Simulation summary

Formula, Case, Theory, Remark, CBM depth below vacuum [eV]
AsSbSTe2, free-standing 2D crystal, DFT (LDA), "doubtful: the k-points may have missed a band edge, or a crossing of bands", 5.06
SbInSeTe2, "free-standing 2D crystal, fixed SbBiSeTe2 cell", DFT-PBE, doubtful, 4.44
ordered SnS0.5Se0.5, free-standing 2D crystal, revTPSS, "doubtful: the k-points may have missed a band edge, or a crossing of bands", 3.20
MgPbO2, "free-standing 2D crystal, both in-plane lattice constants changed by +1.5%", PBE0@PBE, doubtful, 1.32
HfZrS2Se2, sheet, RPBE, -, 5.14
Co2Cl3Br3, sheet, DFT (LDA), doubtful, 5.60
GeSSe, "free-standing 2D crystal, both in-plane lattice constants changed by +4%", PBE+D3(BJ)-ATM+SOC, doubtful, 6.09
ordered W0.5Mo0.5Se2, "free-standing 2D crystal, +3.6% in-plane uniaxial strain perpendicular to the shortest lattice vector, other dimensions fixed", DFT-PBE, -, 3.77
GeBi2Te4, "sheet, -1% uniaxial strain along a shortest lattice vector", DFT-PBEsol, doubtful, 4.32
molybdenum ditelluride, free-standing 2D crystal, AM05, -, 3.65
germanium monosulfide, free-standing 2D crystal, PW91, -, 3.40
WSeTe, free-standing 2D crystal, MS2, doubtful, 3.89
Hf2S3Se, sheet, DFT-PBE, -, 5.15
WMoS2Te2, "sheet, +2% biaxial strain in its plane", SCAN, -, 4.20
ordered Sn0.75Ge0.25Se, free-standing 2D crystal, r2SCAN+rVV10, doubtful, 3.55
Bi2SSeTe, free-standing 2D crystal, DFT-r2SCAN, doubtful, 4.62
SnYSbTe4, "sheet, on the lattice of SnBiSbTe4", DFT-PBE, doubtful, 5.25
WSe2, sheet, DFT-r2SCAN, "doubtful: the k-points may have missed a band edge, or a crossing of bands", 5.06
ZrSe2, "sheet, +6% uniaxial strain in its plane, at right angles to a shortest lattice vector, other dimensions held", DFT-PBEsol, -, 5.15
cadmium iodide, free-standing 2D crystal, DFT-PBEsol, -, 3.86
thallium fluoride, free-standing 2D crystal, DFT-PBEsol, -, 2.35
aluminum nitride, free-standing 2D crystal, DFT-PBE, -, 2.43
Sn3PbS2Se2, "free-standing 2D crystal, both in-plane lattice constants changed by -0.75%", DFT-PBEsol, doubtful, 3.39
platinum disulfide, free-standing 2D crystal, DFT-r2SCAN, -, 4.59
hafnium nitride bromide, free-standing 2D crystal, MS2, -, 4.07
HfSSe, free-standing 2D crystal, HSE06@PBE, -, 4.61
ordered In2S0.5Se2.5, free-standing 2D crystal, DFT-PBE, -, 5.73
ordered MoTe1.5S0.5, "free-standing 2D crystal, both in-plane lattice constants changed by +4.8%", r2SCAN+SOC, doubtful, 4.34
gallium selenide, "free-standing 2D crystal, both in-plane lattice constants changed by +2.25%", vdW-DF2, -, 5.17
BePS3, free-standing 2D crystal, DFT-PBE, -, 3.93
ordered Sn0.5Ge0.5Sb2Se4, free-standing 2D crystal, HSE03, -, 4.74
germanium diiodide, free-standing 2D crystal, r2SCAN+D3(BJ), -, 3.60